DFT results

Within DD-PBE0 on HSE06 geometries, Ge on La's site next to N on O's site in hexagonal La2O3 (P-3m1) (charge +1, spin 1/2, on the O site with 4 La at a mean 2.39 Å, about C1 symmetry, nucleus: La with 7 O at 2.40 to 2.75 Å, 4.98 Å from the atom with the most spin) (remark: this charge is never the stable one; the isotropic part lacks core polarization) is found to have an isotropic hyperfine constant a_iso of ¹³⁹La of 23.8 MHz and an anisotropic HF constant b of ¹³⁹La (defined by A∥ = a + 2b) of 6.18 MHz.